[r²SCAN] PtSi [#62], decohesion between adjacent (101) planes, MnP-type structure, axes b < a < c, cut between atomic planes 0.78 Å apart, with Si outermost on both sides (remark: in r2SCAN the structure is unstable, or nearly so, even before it's strained): traction (at a rigid opening of 0.15 Å) = 15.1 GPa, traction (at a rigid opening of 0.3 Å) = 23.5 GPa, traction (at a rigid opening of 0.45 Å) = 27.2 GPa, traction (at a rigid opening of 0.55 Å) = 27.8 GPa, traction (at a rigid opening of 0.6 Å) = 27.7 GPa, traction (at a rigid opening of 0.8 Å) = 24.7 GPa
[r²SCAN] LiNbO3 [R3c], cleavage on the (10-11) plane, LiNbO3-type structure, a corrugated cut whose sides interlock by 0.60 Å, with O outermost on both sides (remark: this cut was chosen for its relaxed work, and a flat one may break fewer bonds): traction (at a rigid opening of 1.05 Å) = 23.7 GPa, traction (at a rigid opening of 1.4 Å) = 18.4 GPa, traction (at a rigid opening of 1.9 Å) = 11.3 GPa, traction (at a rigid opening of 2.6 Å) = 4.89 GPa, traction (at a rigid opening of 3.6 Å) = 1.33 GPa